First-principles data

According to r²SCAN, rhombohedral intermetallic Sc₂TaCo₉ in R3̄m has a plasma energy of 3.10 eV, a √⟨v_F²⟩ of 2.06 ×10⁵ m/s, an interconnect figure of merit ρλ of 13.1 ×10⁻¹⁶ Ω m², a min. plasma freq. of 3.04 eV, a max. plasma freq. of 3.22 eV and a ρλ product along the best axis of 12.8 ×10⁻¹⁶ Ω m².
At the r2SCAN shifted to the HSE06 gap level, SrY2Si3O10 in P-1 shows a long-wavelength refractive index of 1.71, an optical permittivity ε_opt of 2.92, an optical constant n at 589 nm of 1.73, a long-wavelength birefringence of 0.021, a Δn(589 nm) of 0.022 and an Abbe value of 65.
According to r2SCAN+U+rVV10, trigonal RbTl₃Cr₂Cl₉ (rubidium thallium chromium chloride) in P3̄m1 has an electron effective mass in the ab plane of 0.95 m_e and an electron effective mass me* along the c direction of 2.6 m_e.
According to r²SCAN, LaRuSi2 in P21/m has a ħω_p (intraband, unscreened) of 3.42 eV, a lowest bare plasma energy over all polarisations of 2.71 eV, an energy of the lowest-lying plasmon of 15.81 eV, a total solar absorptance of an opaque surface of 52 %, a luminous transmittance T_lum for a 10 nm thin film of 29 % and a spectral width of the indefinite-permittivity range of 0.00 eV.
At the r²SCAN level, ScNi6Ga6 in Immm shows an average QTAIM atomic volume of Sc of 10.9 Å3, an average QTAIM atomic volume of Ni of 12.5 Å3 and an average QTAIM atomic volume of Ga of 14.0 Å3.
According to r²SCAN, tetragonal intermetallic Rh₂CrGa in P4/mmm has a largest spin magnetic moment in an atom-centered sphere of 3.11 Bohr magnetons.
At the r²SCAN level, monoclinic AgPuS₂ (silver plutonium sulfide) in P2₁/m shows a conduction-band density-of-states effective mass of 9.3 m_e, an effective conduction band density of states (300 K) of 7.1e+20 cm⁻³, an energy separation to the next conduction band of the same spin of 0.00 eV, a valence-band hole effective mass of 9.2 m_e, a hole DOS mass mdh of 8.3 m_e and a valence-band effective DOS at 300 K of 6e+20 cm⁻³.
According to r2SCAN+rVV10, triclinic C₁₁H₁₉ClNNbOSi in P1̄ has a calculated smallest direct band-gap energy Eg,dir of 3.24 eV.
According to r²SCAN, tetragonal intermetallic ScMgRh in I4mm has an average QTAIM atomic volume of Sc of 12.6 Å3, an average QTAIM atomic volume of Mg of 8.7 Å3 and an average QTAIM atomic volume of Rh of 34.0 Å3.
At the r²SCAN level, monoclinic Hf₂ZnAs (hafnium zinc arsenide) in P2₁/m shows a nearest-neighbour bond length d(Zn–As) of 2.52 Å, a nearest-neighbour bond length d(Hf–Zn) of 2.68 Å and a nearest-neighbour bond length d(Hf–As) of 2.72 Å.
According to r²SCAN, orthorhombic intermetallic Cs₃PdPb₄ in Pmmn has an average Bader charge of Cs of 0.71 e, an average Bader charge of Pd of -0.67 e and an average Bader charge of Pb of -0.36 e.
At the r²SCAN level, monoclinic intermetallic Ag₂ZnAl₂ in C2/c shows a ρλ along the worst axis of 17.6 ×10⁻¹⁶ Ω m².